compound  system  functional  remark  result
a-HfO2 (6.7 OH/nm²)  tricarbonyl(trimethylenemethane)ruthenium adsorbed on a full inhibitor layer of acetylacetone (enol) (bound by Hacac + OH* → C5H7O2* + H2O; 3.3 per nm²), simulation cell cross-section 1.19 nm²  transition-state theory on HSE06-D3(BJ)//r2SCAN+rVV10  not checked against measurements; one patch of a glass that a learned potential made; with estimated vibrations  150 °C rate constant for desorption as the intact molecule, as log10(k/s⁻¹) 12.0
amorphous Si3N4 with 4.3 NH2 and 4.3 NH per nm²  tricarbonyl(trimethylenemethane)ruthenium adsorbed on a full inhibitor layer of dichlorodimethylsilane (bound by SiMe2Cl2 + H* → SiC2H6Cl* + HCl; 2.6 per nm²), 1.16 nm² cell  transition-state theory on r2SCAN+rVV10  not checked against measurements; one patch of a glass that a learned potential made; the slab has a lower form; with estimated vibrations  150 °C rate constant for desorption as the intact molecule, as log10(k/s⁻¹) 12.4
TiN (100), bare  bis(ethylcyclopentadienyl)ruthenium adsorbed on a full inhibitor layer of acetic acid (bound by AcOH → C2H3O2* + ½ H2; 5.6 per nm²), simulation cell cross-section 1.78 nm²  transition-state theory on optB88-vdW//r2SCAN+rVV10  not checked against measurements; with estimated vibrations  150 °C rate constant for desorption as the intact molecule, as log10(k/s⁻¹) 10.5; 250 °C rate constant for desorption as the intact molecule, as log10(k/s⁻¹) 12.0; 350 °C rate constant for desorption as the intact molecule, as log10(k/s⁻¹) 13.0
bare Mo(110)  Mo(CO)6 adsorbed on a full inhibitor layer of butanethiol (bound by BuSH → C4H9S* + ½ H2; 5.9 per nm²), 1.54 nm² cell  transition-state theory on optB88-vdW//r2SCAN+rVV10  not checked against measurements; with estimated vibrations  150 °C rate constant for desorption as the intact molecule, as log10(k/s⁻¹) 11.9; 250 °C rate constant for desorption as the intact molecule, as log10(k/s⁻¹) 12.8
methylated a-SiO2 slab modeling SiOCH, bearing 2.8 Si-CH3 groups and 1.4 OH groups per nm²  bis(diethylamino)silane adsorbed on a full inhibitor layer of (dimethylamino)trimethylsilane (bound by SiMe3(NMe2) + H* → SiC3H9* + C2H7N; 0.7 per nm²), simulation cell cross-section 1.45 nm²  transition-state theory on rev-vdW-DF2//r2SCAN+rVV10  not checked against measurements; one patch of a glass that a learned potential made; the slab may have a lower form; with estimated vibrations  150 °C rate constant for desorption as the intact molecule, as log10(k/s⁻¹) 11.7
bare Ru(0001)  HfCl4 adsorbed on a full inhibitor layer of CF3COOH (bound by CF3COOH → C2O2F3* + ½ H2; 6.3 per nm²), 1.57 nm² cell  transition-state theory on optB88-vdW//r2SCAN+rVV10  not checked against measurements; with estimated vibrations  150 °C rate constant for desorption as the intact molecule, as log10(k/s⁻¹) 12.5
clean W(110)  (cyclopentadienyl)tris(dimethylamido)hafnium adsorbed on a full inhibitor layer of ethanol (bound by EtOH → C2H5O* + ½ H2; 6.7 per nm²), simulation cell cross-section 1.48 nm²  transition-state theory on rev-vdW-DF2//r2SCAN+rVV10  not checked against measurements; with estimated vibrations  150 °C rate constant for desorption as the intact molecule, as log10(k/s⁻¹) 12.5
clean Cu(111)  tricarbonyl(trimethylenemethane)ruthenium adsorbed on a full inhibitor layer of benzotriazole (bound by benzotriazole → C6H4N3* + ½ H2; 4.7 per nm²), simulation cell cross-section 1.48 nm²  transition-state theory on optB88-vdW//r2SCAN+rVV10  not checked against measurements; with estimated vibrations  150 °C rate constant for desorption as the intact molecule, as log10(k/s⁻¹) 12.2
Cu2O(100) with 5.6 bridging OH/nm² (model of native copper oxide)  HfCl4 adsorbed on a full inhibitor layer of butanethiol (bound by BuSH + OH* → C4H9S* + H2O; 5.6 per nm²), simulation cell cross-section 1.43 nm²  transition-state theory on optB88-vdW//r2SCAN+rVV10  not checked against measurements; with estimated vibrations  150 °C rate constant for desorption as the intact molecule, as log10(k/s⁻¹) 12.6
a-Al2O3 (7.2 OH/nm²)  WF6 adsorbed on a full inhibitor layer of aniline (bound by aniline + OH* → C6H6N* + H2O; 4.5 per nm²), simulation cell cross-section 1.11 nm²  transition-state theory on optB88-vdW//r2SCAN+rVV10  not checked against measurements; one patch of a glass that a learned potential made; the slab has a lower form; with estimated vibrations  250 °C rate constant for desorption as the intact molecule, as log10(k/s⁻¹) 12.8